DFT results

[hybrid DFT (HSE06)] sodium zinc orthosilicate [I4̄]: net magnetic moment = 0.00 μB per atom
[r2SCAN+U] BeV₄O₈ [F4̄3m]: net magnetic moment = 0.00 μB per atom
[r2SCAN+D4] copper(I) bromide [R3m]: density = 6.06 g/cm³, energy above competing phases = 119 meV/atom [measured: CuBr (γ, F-43m): density 5.26 g/cm³ (X-ray density)]
[DFT (r2SCAN)] Cs3Cr3Bi7Sb2 [P1]: volume = 38.3 Å³ per atom
[r2SCAN+rVV10] calcium oxalate [P4₂/mnm]: formation energy = -1.92 eV per atom [measured: CaC2O4 (phase not stated): formation enthalpy -1360.6 kJ/mol (single crystal, 298 K)]
[DFT (r2SCAN)] CaCoN [P21/c]: volume = 13.6 Å³ per atom
[r2SCAN+rVV10] PdNb₂Se₆ [C2/m]: net magnetic moment = 0.00 μB per atom
[DFT (r2SCAN)] Li₁₀Ti₃Si₂O₁₅ [Cc]: volume = 10.5 Å³ per atom
[PBEsol+U+V (U and V by linear response)] orthorhombic YVO₃, element: V: largest moment of an atom by PBEsol+U+V = 1.54 μB
[DFT (r2SCAN)] Cs2NaYbBr6 [Fm-3m]: largest atomic moment = 0.81 μB, magnetisation = 0.00 T, lead of parallel spins over the best other order = -2 meV per magnetic atom
[DFT (r2SCAN)] KLaMg₄P₄ [P2/c]: density = 2.86 g/cm³, energy above competing phases = -6 meV/atom, cohesive energy = 3.54 eV/atom
[r2SCAN+rVV10] Rb₄Sn₃I₁₂ [R3̄]: volume = 43.5 Å³ per atom
[DFT (r2SCAN)] Ba₂InHO₃ [Immm]: density = 6.33 g/cm³, energy above competing phases = 26 meV/atom
[rev-vdW-DF2] titanium trichloride [R3̄c]: density = 2.94 g/cm³, energy above competing phases = 72 meV/atom, states at Fermi level = 0.96 per eV per atom [measured: TiCl3 (hexagonal): density 2.64 g/cm³ (298 K)]
[DFT (PBE)] Zr4CuHg3 [I4/mmm]: net magnetic moment = 0.00 μB per atom
[DFT (r2SCAN)] RbNaCd₂Bi₂ [Amm2]: net magnetic moment = 0.00 μB per atom